Simulation summary

Crystal, Case, Functional, Remark, Zinc-67 quadrupolar coupling C_Q [MHz], η_Q
amorphous InGaZnO4 (cooled at 3 K/ps), "Zn atom (neighbours O at 1.91, 1.96 and 2.00 Å; H at 1.64 Å; nearest metal Zn at 2.56 Å; 1.64 Å from the defect) at interstitial H (charge -1; as H on metal; nearest metals Zn at 1.6 Å, Zn at 1.8 Å, Ga at 2.8 Å, Ga at 3.0 Å and In at 3.1 Å)", LAK on r2SCAN geometries, such values missed their lab check; a learned potential made the glass; usually not the lowest form at this charge, -14.1, 0.75